First-principles data

With r²SCAN, we obtain for BaRu4Sn6 (I-42m) an absorption of a small sphere in water (400 to 700 nm) of 9.1 μm²/μm³ and an absorption of a small sphere in water (700 to 1350 nm) of 4.0 μm²/μm³.

With r²SCAN, we obtain for Na4HoNp3N8 (sodium holmium neptunium nitride) (C2/m) (remark: 4f levels left out) a net moment without 4f moments of 2 μB per formula unit, a magnetisation without 4f moments of 0.10 T and a spin polarisation at Fermi level percent without 4f moments of 100.

Calculations on OsV (Pm$\bar{3}$m, #221) with r²SCAN yield an elastic constant (C11) of 464 GPa, an elastic constant (C12) of 212 GPa and an elastic constant (C44) of 154 GPa.

With r²SCAN, we obtain for SrPd3Al5 (Cmcm) an electrons per atom (filled shells, Pd 4d) of 9.4, a band centre from the Fermi level (filled shells, Pd 4d) of -3.95 eV, an electrons per atom (filled shells, Al 3p) of 2.3 and a band centre from the Fermi level (filled shells, Al 3p) of -3.37 eV.

Calculations on Ba3Sc2NpO9 (P-3m1) with r²SCAN yield a sizes of spin moments (with spin-orbit coupling, Np) of 0.94 μB and a net spin moment (with spin-orbit coupling) of 0.95 μB per formula unit.

Calculations on AlCu$_3$Ni$_2$ (Cmmm, #65) with r²SCAN yield a unscreened plasma energy of free electrons of 5.72 eV, a least unscreened plasma energy over polarisations of 4.54 eV, a lowest plasmon of 11.30 eV, a plasmonic quality −ε1/ε2 at 633 nm of 0.35, a sunlight absorbed by an opaque piece of 34 % and a daylight through a 10 nm film of 25 %.

Calculations on Zn$_2$RbAsH$_2$ (Cmcm, #63) with r²SCAN yield an electron density of states mass of 2.0 m_e, an effective density of conduction states at 300 K of 6.9e+19 per cm³, a distance to the next conduction band of 0.67 eV, a hole mass of 1.1 m_e, a hole density of states mass of 1.5 m_e and an effective density of valence states at 300 K of 4.8e+19 per cm³.

Calculations on RuCoMgGe (F$\bar{4}$3m, #216) with r²SCAN yield a plasma frequency of 4.69 eV, a rms Fermi velocity of 6.28 ×10⁵ m/s and a resistivity times mean free path of 14.3 ×10⁻¹⁶ Ω m².

Calculations on La$_2$Ge$_2$Bi (P4/mbm, #127) with r2SCAN+rVV10 yield a plasma frequency of 3.38 eV, a rms Fermi velocity of 5.09 ×10⁵ m/s, a resistivity times mean free path of 23.2 ×10⁻¹⁶ Ω m², a lowest plasma frequency of 2.83 eV, a highest plasma frequency of 4.27 eV and a resistivity times mean free path along best axis of 14.4 ×10⁻¹⁶ Ω m².

Calculations on Na2PtO2 (Immm) with HSE yield a calculated band gap of 3.1 eV.

Calculations on RhBa$_3$KO$_6$ (R$\bar{3}$c, #167) with r²SCAN yield a magnetic moment of 0.2 μB per atom.

With r²SCAN, we obtain for Pt$_8$Ge (I4/mmm, #139) a states at the Fermi level per eV per atom of its element (Pt 5d) of 1.14, a states at the Fermi level per eV per atom of its element (Ge 4s) of 0.25 and a states at the Fermi level per eV per atom of its element (Ge 4p) of 0.12.